{"formula": "tetragonal ordered Ba₀.₈Sr₀.₂F₂", "sg": "I4/m", "case": "mobile electrons", "xc": "r2SCAN + SOC", "thermoelectric power at 600 K and a carrier density of 1e+18 cm⁻³ [μV K⁻¹]": -501, "thermoelectric power at 600 K and a carrier density of 1e+19 cm⁻³ [μV K⁻¹]": -305, "thermoelectric power at 600 K and a carrier density of 1e+20 cm⁻³ [μV K⁻¹]": -131, "thermoelectric power at 600 K and a carrier density of 1e+21 cm⁻³ [μV K⁻¹]": -52}
{"formula": "Ba2GaTaO6", "sg": "Fm-3m", "case": "electrons", "xc": "r2SCAN + SOC", "thermoelectric power at 600 K and a carrier density of 1e+18 cm⁻³ [μV K⁻¹]": -764, "thermoelectric power at 600 K and a carrier density of 1e+19 cm⁻³ [μV K⁻¹]": -566, "thermoelectric power at 600 K and a carrier density of 1e+20 cm⁻³ [μV K⁻¹]": -370, "thermoelectric power at 600 K and a carrier density of 1e+21 cm⁻³ [μV K⁻¹]": -187}
{"formula": "Rb2PtI6", "sg": "Fm-3m", "case": "electrons", "xc": "HSE06 + SOC", "thermoelectric power at 600 K and a carrier density of 1e+18 cm⁻³ [μV K⁻¹]": -540, "thermoelectric power at 600 K and a carrier density of 1e+19 cm⁻³ [μV K⁻¹]": -343, "thermoelectric power at 600 K and a carrier density of 1e+20 cm⁻³ [μV K⁻¹]": -161, "thermoelectric power at 600 K and a carrier density of 1e+21 cm⁻³ [μV K⁻¹]": -42}
{"formula": "monoclinic zinc hafnium oxide (Zn₂HfO₄)", "sg": "C2/m", "case": "free holes", "xc": "r2SCAN + SOC", "thermoelectric power at 600 K and a carrier density of 1e+18 cm⁻³ [μV K⁻¹]": 744, "thermoelectric power at 600 K and a carrier density of 1e+19 cm⁻³ [μV K⁻¹]": 546, "thermoelectric power at 600 K and a carrier density of 1e+20 cm⁻³ [μV K⁻¹]": 356, "thermoelectric power at 600 K and a carrier density of 1e+21 cm⁻³ [μV K⁻¹]": 198}
{"formula": "rhombohedral silver tantalum tungsten oxide (AgTaWO₆)", "sg": "R3", "case": "mobile electrons", "xc": "r2SCAN + SOC", "thermoelectric power at 600 K and a carrier density of 1e+18 cm⁻³ [μV K⁻¹]": -733, "thermoelectric power at 600 K and a carrier density of 1e+19 cm⁻³ [μV K⁻¹]": -536, "thermoelectric power at 600 K and a carrier density of 1e+20 cm⁻³ [μV K⁻¹]": -341, "thermoelectric power at 600 K and a carrier density of 1e+21 cm⁻³ [μV K⁻¹]": -158}
{"formula": "Sr2GeO4", "sg": "P21/c", "case": "electrons", "xc": "HSE06 + SOC", "thermoelectric power at 600 K and a carrier density of 1e+18 cm⁻³ [μV K⁻¹]": -464, "thermoelectric power at 600 K and a carrier density of 1e+19 cm⁻³ [μV K⁻¹]": -270, "thermoelectric power at 600 K and a carrier density of 1e+20 cm⁻³ [μV K⁻¹]": -104}
{"formula": "monoclinic NH₄NaPO₃F·H₂O", "sg": "Pc", "case": "free holes", "xc": "HSE06 + SOC", "remark": "The holes are so heavy that they may hop rather than move in bands, which the calculation assumes", "thermoelectric power at 600 K and a carrier density of 1e+18 cm⁻³ [μV K⁻¹]": 814, "thermoelectric power at 600 K and a carrier density of 1e+19 cm⁻³ [μV K⁻¹]": 615, "thermoelectric power at 600 K and a carrier density of 1e+20 cm⁻³ [μV K⁻¹]": 416, "thermoelectric power at 600 K and a carrier density of 1e+21 cm⁻³ [μV K⁻¹]": 214}
{"formula": "hexagonal Pd2Ge", "sg": "P-62m", "case": "holes", "xc": "r2SCAN + SOC", "remark": "The undoped crystal's own electrons and holes change the coefficient by 10 μV/K or more up to 10²¹ per cm³ at 300 K, up to 10²¹ at 600 K and up to 10²¹ at 900 K, and the second set's often at heavier doping and lower temperature too. Those values hang on the overlap, and on giving electrons and holes the same relaxation time. HSE06 gives these bands no gap", "thermoelectric power at 600 K and a carrier density of 1e+18 cm⁻³ [μV K⁻¹]": 6, "thermoelectric power at 600 K and a carrier density of 1e+19 cm⁻³ [μV K⁻¹]": 7, "thermoelectric power at 600 K and a carrier density of 1e+20 cm⁻³ [μV K⁻¹]": 7, "thermoelectric power at 600 K and a carrier density of 1e+21 cm⁻³ [μV K⁻¹]": 7}
{"formula": "monoclinic thallium mercury palladium chloride (Tl₂Hg₂PdCl₈)", "sg": "C2/m", "case": "mobile electrons", "xc": "r2SCAN + SOC", "thermoelectric power at 600 K and a carrier density of 1e+18 cm⁻³ [μV K⁻¹]": -730, "thermoelectric power at 600 K and a carrier density of 1e+19 cm⁻³ [μV K⁻¹]": -532, "thermoelectric power at 600 K and a carrier density of 1e+20 cm⁻³ [μV K⁻¹]": -332, "thermoelectric power at 600 K and a carrier density of 1e+21 cm⁻³ [μV K⁻¹]": -122}
{"formula": "monoclinic Ge₂P₂S₆", "sg": "Pc", "case": "mobile electrons", "xc": "r2SCAN + SOC", "thermoelectric power at 600 K and a carrier density of 1e+18 cm⁻³ [μV K⁻¹]": -621, "thermoelectric power at 600 K and a carrier density of 1e+19 cm⁻³ [μV K⁻¹]": -423, "thermoelectric power at 600 K and a carrier density of 1e+20 cm⁻³ [μV K⁻¹]": -230, "thermoelectric power at 600 K and a carrier density of 1e+21 cm⁻³ [μV K⁻¹]": -70}
{"formula": "proustite (Ag₃AsS₃)", "case": "free holes", "xc": "r2SCAN + SOC", "thermoelectric power at 600 K and a carrier density of 1e+18 cm⁻³ [μV K⁻¹]": 518, "thermoelectric power at 600 K and a carrier density of 1e+19 cm⁻³ [μV K⁻¹]": 321, "thermoelectric power at 600 K and a carrier density of 1e+20 cm⁻³ [μV K⁻¹]": 143, "thermoelectric power at 600 K and a carrier density of 1e+21 cm⁻³ [μV K⁻¹]": 36}
{"formula": "Hg(OH)F", "sg": "P212121", "case": "electrons", "xc": "r2SCAN + SOC", "thermoelectric power at 600 K and a carrier density of 1e+18 cm⁻³ [μV K⁻¹]": -519, "thermoelectric power at 600 K and a carrier density of 1e+19 cm⁻³ [μV K⁻¹]": -322, "thermoelectric power at 600 K and a carrier density of 1e+20 cm⁻³ [μV K⁻¹]": -142}
{"formula": "trigonal Al₃Ca₃SbSi₂O₁₄", "sg": "P321", "case": "mobile electrons", "xc": "r2SCAN + SOC", "thermoelectric power at 600 K and a carrier density of 1e+18 cm⁻³ [μV K⁻¹]": -500, "thermoelectric power at 600 K and a carrier density of 1e+19 cm⁻³ [μV K⁻¹]": -304, "thermoelectric power at 600 K and a carrier density of 1e+20 cm⁻³ [μV K⁻¹]": -130}
{"formula": "alpha-Zr2O(PO4)2", "sg": "C2/m", "case": "holes", "xc": "HSE06 + SOC", "thermoelectric power at 600 K and a carrier density of 1e+18 cm⁻³ [μV K⁻¹]": 778, "thermoelectric power at 600 K and a carrier density of 1e+19 cm⁻³ [μV K⁻¹]": 579, "thermoelectric power at 600 K and a carrier density of 1e+20 cm⁻³ [μV K⁻¹]": 381, "thermoelectric power at 600 K and a carrier density of 1e+21 cm⁻³ [μV K⁻¹]": 188}
{"formula": "orthorhombic tantalum oxide (Ta₂O₅)", "sg": "Pbam", "case": "free holes", "xc": "r2SCAN + SOC", "remark": "The holes are so heavy that they may hop rather than move in bands, which the calculation assumes", "thermoelectric power at 600 K and a carrier density of 1e+18 cm⁻³ [μV K⁻¹]": 797, "thermoelectric power at 600 K and a carrier density of 1e+19 cm⁻³ [μV K⁻¹]": 599, "thermoelectric power at 600 K and a carrier density of 1e+20 cm⁻³ [μV K⁻¹]": 401, "thermoelectric power at 600 K and a carrier density of 1e+21 cm⁻³ [μV K⁻¹]": 206}
{"formula": "monoclinic Mg(ClO₃)₂·2H₂O", "sg": "P2₁/c", "case": "mobile electrons", "xc": "r2SCAN + SOC", "thermoelectric power at 600 K and a carrier density of 1e+18 cm⁻³ [μV K⁻¹]": -770, "thermoelectric power at 600 K and a carrier density of 1e+19 cm⁻³ [μV K⁻¹]": -572, "thermoelectric power at 600 K and a carrier density of 1e+20 cm⁻³ [μV K⁻¹]": -375, "thermoelectric power at 600 K and a carrier density of 1e+21 cm⁻³ [μV K⁻¹]": -189}
{"formula": "Rb3Sb2Br9", "sg": "P-3m1", "case": "holes", "xc": "r2SCAN + SOC", "thermoelectric power at 600 K and a carrier density of 1e+18 cm⁻³ [μV K⁻¹]": 606, "thermoelectric power at 600 K and a carrier density of 1e+19 cm⁻³ [μV K⁻¹]": 407, "thermoelectric power at 600 K and a carrier density of 1e+20 cm⁻³ [μV K⁻¹]": 211, "thermoelectric power at 600 K and a carrier density of 1e+21 cm⁻³ [μV K⁻¹]": 46}
{"formula": "tetragonal barium hafnium sulfide (Ba₆Hf₅S₁₆)", "sg": "I4/mmm", "case": "free holes", "xc": "r2SCAN + SOC", "remark": "The undoped crystal's own electrons and holes change the coefficient by 10 μV/K or more up to 10¹⁹ per cm³ at 900 K, and the second set's often at heavier doping and lower temperature too. Those values, of which some even have their sign reversed, hang on the gap, and on giving electrons and holes the same relaxation time. r2SCAN usually makes a gap too narrow. HSE06 gives these bands a gap of 1.32 eV", "thermoelectric power at 600 K and a carrier density of 1e+18 cm⁻³ [μV K⁻¹]": 704, "thermoelectric power at 600 K and a carrier density of 1e+19 cm⁻³ [μV K⁻¹]": 512, "thermoelectric power at 600 K and a carrier density of 1e+20 cm⁻³ [μV K⁻¹]": 314, "thermoelectric power at 600 K and a carrier density of 1e+21 cm⁻³ [μV K⁻¹]": 119}
{"formula": "orthorhombic barium calcium zinc telluride (BaCaZnTe₃)", "sg": "Cmcm", "case": "mobile electrons", "xc": "r2SCAN + SOC", "thermoelectric power at 600 K and a carrier density of 1e+18 cm⁻³ [μV K⁻¹]": -487, "thermoelectric power at 600 K and a carrier density of 1e+19 cm⁻³ [μV K⁻¹]": -292, "thermoelectric power at 600 K and a carrier density of 1e+20 cm⁻³ [μV K⁻¹]": -126}
{"formula": "monoclinic ZnSb₂F₈", "sg": "C2/m", "case": "mobile electrons", "xc": "HSE06 + SOC", "thermoelectric power at 600 K and a carrier density of 1e+18 cm⁻³ [μV K⁻¹]": -723, "thermoelectric power at 600 K and a carrier density of 1e+19 cm⁻³ [μV K⁻¹]": -525, "thermoelectric power at 600 K and a carrier density of 1e+20 cm⁻³ [μV K⁻¹]": -330, "thermoelectric power at 600 K and a carrier density of 1e+21 cm⁻³ [μV K⁻¹]": -154}
{"formula": "monoclinic Y₄Te₂SeS₄", "sg": "C2/m", "case": "free holes", "xc": "r2SCAN + SOC", "thermoelectric power at 600 K and a carrier density of 1e+18 cm⁻³ [μV K⁻¹]": 696, "thermoelectric power at 600 K and a carrier density of 1e+19 cm⁻³ [μV K⁻¹]": 498, "thermoelectric power at 600 K and a carrier density of 1e+20 cm⁻³ [μV K⁻¹]": 302, "thermoelectric power at 600 K and a carrier density of 1e+21 cm⁻³ [μV K⁻¹]": 117}
{"formula": "tetragonal ZnSrPF", "sg": "P4/nmm", "case": "free holes", "xc": "HSE06 + SOC", "thermoelectric power at 600 K and a carrier density of 1e+18 cm⁻³ [μV K⁻¹]": 686, "thermoelectric power at 600 K and a carrier density of 1e+19 cm⁻³ [μV K⁻¹]": 488, "thermoelectric power at 600 K and a carrier density of 1e+20 cm⁻³ [μV K⁻¹]": 290, "thermoelectric power at 600 K and a carrier density of 1e+21 cm⁻³ [μV K⁻¹]": 95}
{"formula": "monoclinic SnHgAg₂Te₂Se₂", "sg": "C2", "case": "free holes", "xc": "r2SCAN + SOC", "remark": "The undoped crystal's own electrons and holes change the coefficient by 10 μV/K or more up to 10¹⁹ per cm³ at 300 K, up to 10¹⁹ at 600 K and up to 10²⁰ at 900 K, and the second set's often at heavier doping and lower temperature too. Those values, of which some even have their sign reversed, hang on the gap, and on giving electrons and holes the same relaxation time. r2SCAN usually makes a gap too narrow. HSE06 gives these bands a gap of 0.32 eV", "thermoelectric power at 600 K and a carrier density of 1e+18 cm⁻³ [μV K⁻¹]": -71, "thermoelectric power at 600 K and a carrier density of 1e+19 cm⁻³ [μV K⁻¹]": 68, "thermoelectric power at 600 K and a carrier density of 1e+20 cm⁻³ [μV K⁻¹]": 205, "thermoelectric power at 600 K and a carrier density of 1e+21 cm⁻³ [μV K⁻¹]": 96}
{"formula": "rhombohedral CuGePS", "sg": "R3m", "case": "mobile electrons", "xc": "HSE06 + SOC", "thermoelectric power at 600 K and a carrier density of 1e+18 cm⁻³ [μV K⁻¹]": -549, "thermoelectric power at 600 K and a carrier density of 1e+19 cm⁻³ [μV K⁻¹]": -369, "thermoelectric power at 600 K and a carrier density of 1e+20 cm⁻³ [μV K⁻¹]": -185, "thermoelectric power at 600 K and a carrier density of 1e+21 cm⁻³ [μV K⁻¹]": -69}